Computed values

We ran HSE06 defect energies with PBEsol corrections on a crystal of Cu2O with sodium doping of 10^18 per cm³, thermally annealed at 400 °C following 900 °C growth at anion share 0.2 under hydrogen at 10^−2 bar (remark: hydrogen from H2 or its compound with the anion, whichever gives it the lower chemical potential) and found that its acceptor depth is 0.145 eV.

We ran VASP (PBEsol) on GaAs, doped with 10^17 cm⁻³ Mg and 10^15 cm⁻³ O, grown at 800 °C with anion share 0 and found that its decimal logarithm of the hole number density per cubic centimetre is 17.44, its log10 of the compensating charge density in cm⁻³ is 14.12 and its supersaturation (μ − μ_sat) is 0.739 eV.

We ran RPBE against the same mixture on IrB3S3 [Cm] (compare: mixture) and found that its E_RPBE(compound) − E_RPBE(competing-phase mixture) is 138 meV per atom.

When ordered ZnTe0.5Se0.5 [R3m] is calculated with r²SCAN+rVV10, the magnetization M is 0.00 Bohr magnetons per atom.

We ran DFT (r2SCAN) on Cs2BeTiO4 [F-43m] and found that its cell volume per atom is 16.3 Å3/atom.

When UAl3Si [Cmmm] is calculated with DFT (r2SCAN), the enthalpy of formation is -0.21 eV per atom.

We ran our DFT code (PBEsol) on Si: the Si(001) surface with 1 C, 2 F and 1 H added, and 1 Si removed, structure 401387 and found that its E − E_initial is -7.15 eV.

We ran DFT (r2SCAN) on the (112) surface of NiPtGe [P4/nmm] (no spin) and found that its surface energy γ is 1.28 J/m2.